Calculations on the gas-phase dissociative ionization e⁻ + AlHMeCl → AlMeCl⁺ + H + 2 e⁻ with PBE0-D3(BJ)//ωB97X-D3(BJ) (remark: not checked against measurements) yield a 0 K thermochemical threshold energy of 10.38 eV.
Calculations on the loss of H⁻ from CH3CF2CH3 on gas-phase electron attachment to leave neutral CH3CF2CH2 (parent molecule: 2,2-difluoropropane) with PBE0-D3(BJ)//ωB97X-D3(BJ) (remark: not checked against measurements) yield a 0 K thermochemical threshold energy of 3.71 eV.
Calculations on the gas-phase dissociative ionization e⁻ + C2H5I → C2H5⁺ + I + 2 e⁻ (parent molecule: iodoethane) with ωB97M-V//ωB97X-D3(BJ) yield a 0 K thermochemical threshold energy of 10.28 eV.
Calculations on the loss of O⁻ from TaO2F on gas-phase electron attachment to leave neutral TaOF with r2SCAN-D4//ωB97X-D3(BJ) (remark: not checked against measurements) yield a 0 K thermochemical threshold energy of 5.45 eV.
With ωB97M-V//ωB97X-D3(BJ), we obtain for the gas-phase dissociative ionization e⁻ + Mg(tBu)Cl → MgCl⁺ + tBu + 2 e⁻ (remark: not checked against measurements) a 0 K thermochemical threshold energy of 9.73 eV.
Calculations on dissociative ionization of gaseous W(CO)4(OH2) to W(CO)4⁺ + H2O + 2e⁻ by electron impact with B2GP-PLYP-D3(BJ)//ωB97X-D3(BJ) (remark: not checked against measurements) yield a 0 K thermochemical threshold energy of 9.52 eV.
Calculations on the gas-phase dissociative electron attachment e⁻ + SnH3(SiMe3) → SnH3 + SiMe3⁻ with CCSD(T)//ωB97X-D3(BJ) (remark: not checked against measurements) yield a 0 K thermochemical threshold energy of 2.06 eV.
Calculations on the gas-phase dissociative electron attachment e⁻ + La(SiH3)Cl2 → La(SiH3)Cl + Cl⁻ with ωB97M-V//ωB97X-D3(BJ) (remark: not checked against measurements) yield a 0 K thermochemical threshold energy of 1.80 eV.
With B2GP-PLYP-D3(BJ)//ωB97X-D3(BJ), we obtain for the gas-phase dissociative ionization e⁻ + InMe(NMe2)2 → InMe(NMe2) + NMe2⁺ + 2 e⁻ (remark: not checked against measurements; a ground state's spin is unsure; the ion is taken intact, though it has a lower isomer) a 0 K thermochemical threshold energy of 11.30 eV.
With ωB97M-V//ωB97X-D3(BJ), we obtain for the gas-phase electron–CHFI2 collision process yielding the CHI2⁺ fragment ion, a neutral F atom and 2 free electrons a 0 K thermochemical threshold energy of 12.29 eV.
Calculations on the gas-phase dissociative ionization e⁻ + Ru(CO)4(PF3) → Ru(CO)3(PF3) + CO⁺ + 2 e⁻ with ωB97M-V//ωB97X-D3(BJ) (remark: not checked against measurements) yield a 0 K thermochemical threshold energy of 15.61 eV.
With r2SCAN-D4//ωB97X-D3(BJ), we obtain for the gas-phase dissociative ionization e⁻ + B(allyl)Me2 → B(allyl)Me⁺ + CH3 + 2 e⁻ (remark: not checked against measurements) a 0 K thermochemical threshold energy of 10.02 eV.
With B2GP-PLYP-D3(BJ)//ωB97X-D3(BJ), we obtain for the gas-phase dissociative ionization e⁻ + Ge(OEt)2 → Ge(OEt)⁺ + OEt + 2 e⁻ (remark: not checked against measurements; a structure keeps a stray imaginary mode) a 0 K thermochemical threshold energy of 10.28 eV.
With PBE0-D3(BJ)//ωB97X-D3(BJ), we obtain for the gas-phase dissociative ionization e⁻ + MoMeF4 → MoMeF3 + F⁺ + 2 e⁻ (remark: not checked against measurements) a 0 K thermochemical threshold energy of 21.43 eV.
With B2GP-PLYP-D3(BJ)//ωB97X-D3(BJ), we obtain for the dissociative (e,2e) reaction of gas-phase SbH2Cl leading to neutral SbH2 and the Cl⁺ ion (remark: not checked against measurements) a 0 K thermochemical threshold energy of 16.05 eV.
With r2SCAN-D4//ωB97X-D3(BJ), we obtain for the gas-phase dissociative ionization e⁻ + SnCl3(StBu) → SnCl3⁺ + StBu + 2 e⁻ (remark: not checked against measurements) a 0 K thermochemical threshold energy of 11.46 eV.